DFT results

When unstrained Mn3CuN (tetragonal, P4/mmm) is measured, the ordered moment is 2.85 μB (for Mn, Mn I and II sites, approximate).
Q: What does r²SCAN give for manganese copper nitride [P$\bar{4}$m2, No. 115] (constrained to the Mn$_{3}$GaN lattice)?
A: The near-Fermi-level density of states (DOS, window half-width ≈ 0.4 eV) is 0.526 states/eV per atom, the frequency of the highest optical mode at Γ in the computed cell is 574.1 cm^-1 and the highest spin moment of any atom is 3.412 μB.